{"formula": "indium aluminum nitride InAl2N3", "sg": "P-3m1", "case": "-0.8% strain applied along the [11-20] axis", "xc": "PET-OMat-S (machine-learned potential)", "volume [Å³/atom]": 9.9}
{"formula": "cadmium lead selenide Cd3PbSe4", "sg": "R3m", "xc": "optB88-vdW", "volume [Å³/atom]": 31.8}